DFT results

When a surface Hf atom (bonded to 6 O, and to O of the adsorbate; 1.1 Å below the adsorbate-free surface's top heavy atom) beside the adsorbed product of the step MoO2Cl2 → MoO2Cl* + Cl* on bare monoclinic HfO2(-111) (coverage 0.76 per nm²) is calculated with r2SCAN ΔSCF on r2SCAN+rVV10 geometries (remark: its lab check passed, but had no case like this; the product may have lower forms; less sure for a transition metal in a compound), the Hf 4f7/2 CLS relative to the substrate component is -0.11 eV, the Hf 4f7/2 CLS in the initial-state approximation, relative to the substrate peak is -0.18 eV and the Hf 4f7/2 core-level shift from the substrate line (final-state part only) is 0.07 eV.